DFT results

compound & symmetry & theory & result \\
\hline
orthorhombic In$_2$PtPd$_6$ & Fmmm, no. 69 & r²SCAN & ρλ along the worst axis 11.6 ×10⁻¹⁶ Ω m² \\
Y2ThRu3 & P-3m1 & r²SCAN & ρλ along the worst axis 14.8 ×10⁻¹⁶ Ω m² \\
orthorhombic Ag$_2$BaAsTe$_4$ & I222, no. 23 & r2SCAN+rVV10 & ρλ along the worst axis 44.7 ×10⁻¹⁶ Ω m² \\
monoclinic Pt$_6$Ni$_2$Mn & C2/m, no. 12 & r²SCAN & ρλ along the worst axis 27.4 ×10⁻¹⁶ Ω m² \\
tetragonal SnGa$_9$Mg$_2$ & P4/mmm, no. 123 & r²SCAN & ρλ along the worst axis 9.83 ×10⁻¹⁶ Ω m² \\
tetragonal Pd$_9$TaTi$_2$ & P4/mmm, no. 123 & r²SCAN & ρλ along the worst axis 29.3 ×10⁻¹⁶ Ω m² \\
tetragonal Mg$_5$ScCa$_4$ & P4/mmm, no. 123 & r²SCAN & ρλ along the worst axis 15.9 ×10⁻¹⁶ Ω m²; current spin polarisation P -6 % \\
tetragonal CuMgCa$_5$ & P4/mmm, no. 123 & r²SCAN & ρλ along the worst axis 24.8 ×10⁻¹⁶ Ω m² \\